Simulation summary

Al2Ga2ZnMgO8 [Imm2, No. 44] ((001) biaxial strain, ε∥ = -1.5%, ε⊥ = 0) was studied in SevenNet-l3i5 (machine-learned potential), where its E_strained − E_unstrained equals 5.695 meV/atom and its average in-plane stress (tensile positive) equals -6.126 GPa.
Within PET-MAD-S 1.6+D3(BJ) (machine-learned potential), C6H5ClN2 [P-1] is found to have a bulk modulus B0 of 16 GPa.